DFT results

With r²SCAN, we obtain for Li2MnMo3O8 (space group P63mc, no. 186) a calculated VBM–CBM gap of 0.77 eV. Calculations on Ga3Al3N5As (space group Cm) (+2% biaxial strain in the (001) plane) with PW91+SOC yield a calculated VBM–CBM gap of 0.00 eV.